[r²SCAN on HSE06 geometries] wurtzite AlN (P63mc), Os on Al's site, charge +2, spin 1/2, about Cs symmetry: total net spin on aluminum atoms = 0.07 electrons, total net spin on nitrogen atoms = 0.31 electrons, total net spin on osmium atoms = 0.62 electrons